{"formula": "divanadium pentoxide", "sg": "Fdd2", "xc": "r2SCAN", "remark": "elastically unstable", "elastic constant C11 [GPa]": 25.0, "elastic constant C12 [GPa]": 0.7, "elastic constant C13 [GPa]": 8.0, "elastic constant C22 [GPa]": 33.9, "elastic constant C23 [GPa]": 1.0, "elastic constant C33 [GPa]": 7.6}
{"formula": "Y5Co2", "sg": "C2/c", "xc": "r2SCAN", "elastic constant C44 [GPa]": 28.0, "elastic constant C55 [GPa]": 25.0, "elastic constant C66 [GPa]": 10.4, "elastic constant C15 [GPa]": 4.0, "elastic constant C25 [GPa]": -1.4, "elastic constant C35 [GPa]": 0.3}
{"formula": "Y2Mg3Zn3", "sg": "R3m", "xc": "r2SCAN", "elastic constant C11 [GPa]": 113, "elastic constant C12 [GPa]": 38.0, "elastic constant C13 [GPa]": 22.6, "elastic constant C33 [GPa]": 126, "elastic constant C44 [GPa]": 33.5, "elastic constant C14 [GPa]": -10.5}
{"formula": "RbCrUO6(OH)·H2O", "sg": "P2_1/c", "xc": "r2SCAN", "elastic constant C46 [GPa]": 1.7}
{"formula": "Cs2Mn3S4", "sg": "Ibam", "xc": "r2SCAN+rVV10", "elastic constant C11 [GPa]": 59.2, "elastic constant C12 [GPa]": 20.5, "elastic constant C13 [GPa]": 18.2, "elastic constant C22 [GPa]": 59.0, "elastic constant C23 [GPa]": 22.8, "elastic constant C33 [GPa]": 50.8}
{"formula": "Ba2Mg3Ag2", "sg": "C2/m", "xc": "r2SCAN", "elastic constant C11 [GPa]": 39.5, "elastic constant C12 [GPa]": 21.6, "elastic constant C13 [GPa]": 16.7, "elastic constant C22 [GPa]": 49.0, "elastic constant C23 [GPa]": 25.1, "elastic constant C33 [GPa]": 45.1}
{"formula": "VFe2Rh", "sg": "P4/mmm", "xc": "r2SCAN", "elastic constant C11 [GPa]": 205, "elastic constant C12 [GPa]": 159, "elastic constant C13 [GPa]": 169, "elastic constant C33 [GPa]": 231, "elastic constant C44 [GPa]": 102, "elastic constant C66 [GPa]": 75.1}
{"formula": "SrTeS2", "sg": "C2/c", "xc": "r2SCAN+rVV10", "remark": "elastically unstable", "elastic constant C46 [GPa]": 11.9}